DFT results

PBE gives YBaCuCrO5 (space group P4mm) (remark: doubtful: it includes the strain energy of another functional's geometry) a formation energy of -2.24 eV per atom.
PET-MAD-S 1.6+D3(BJ) (machine-learned potential) predicts that InGa3S4 (space group P3m1) has a formation energy of -0.80 eV per atom.
PET-MAD-S 1.6 (machine-learned potential) gives NbMoCN (space group P3m1) a formation energy of -0.50 eV per atom.
revPBE predicts that PdCuSn8 (space group C222) has a formation energy of -0.05 eV per atom.
PBE gives PbSi2CGe2 (space group P3m1) a formation energy of 0.40 eV per atom.
PBE predicts that PrNi2Ge3 (space group I4/mmm) has a formation energy of -0.56 eV per atom.
r2SCAN+D3(BJ) gives Re2S3Se (space group P-3m1) a formation energy of -0.33 eV per atom.
PBE predicts that TmFe2Ni (space group P63/mmc) has a formation energy of -0.19 eV per atom.